Simulation summary

1. InGaZnO4 in the amorphous state, Zn atom (bonded to 4 O; 3.82 Å from the defect) at an O vacancy (charge +2; the missing O was bonded to 1 In, 1 Ga and 2 Zn; nearest metals Zn at 1.9 Å, Ga at 2.4 Å, Zn at 2.5 Å, In at 2.6 Å and Ga at 3.4 Å): HSE06 on r²SCAN geometries (remark: such values missed their lab check; a learned potential made the glass; includes a lasting rearrangement of the glass) ⁶⁷Zn quadrupolar coupling constant C_Q -15.1 MHz
2. α-cristobalite SiO2(101) with 4.9 single silanols per nm², recoil ejection of Si(OH) from the surface, recoil group: whole Si(OH), direction: outward normal, Si-O bonds to surface: 3, depth of group's Si below highest atom: 1.59 Å, cell: 1.63 nm², temperature: 0 K: HSE06 on r²SCAN geometries (remark: not checked against measurements) energy required to fully detach neutral Si(OH) without re-optimisation of either fragment 16.00 eV